First-principles data

PET-OMAD-S (machine-learned potential) run on Ti5RuFe4 in P4/mmm, Nb substituting for Ti (site 1 of 3), 1 in 20 finished: substitution energy = 0.85 eV
vdW-DF-cx run on RuAl2 in I4/mmm, Sb_Al center, site fraction 1/32 (remark: doubtful: it includes the strain energy of another functional's geometry) finished: substitution energy = 2.05 eV